DFT results

- pristine Ru(0001), reaction [C4H9S]* + RuCpEt(CO)2 → [C4H9S]Ru(C5H5)Et(CO)* + CO (RuCpEt(CO)2 = dicarbonyl(cyclopentadienyl)(ethyl)ruthenium) at a full inhibitor layer of butanethiol (bound by BuSH → C4H9S* + ½ H2; 5.7 per nm²), less one molecule per cell,, lateral cell area 1.57 nm², under 10 Pa of gas: transition-state theory on r2SCAN+rVV10 (remark: not checked against measurements; from a constrained structure, not a true saddle; the final products' energy is unknown; with estimated vibrations) log10 of the net rate per site in s⁻¹, ignoring competing reactions (150 °C) -26.5, log10 of the net rate per site in s⁻¹, ignoring competing reactions (250 °C) -22.1, log10 of the net rate per site in s⁻¹, ignoring competing reactions (350 °C) -19.0